{"formula": "Mn4Al3GaGe4", "sg": "I4mm, No. 107", "xc": "PBEsol+SOC", "net magnetic moment μ [μ_B/atom]": 0.7}
{"formula": "barium cuprate", "sg": "Cmcm, No. 63", "xc": "r²SCAN", "net magnetic moment μ [μ_B/atom]": 0.2}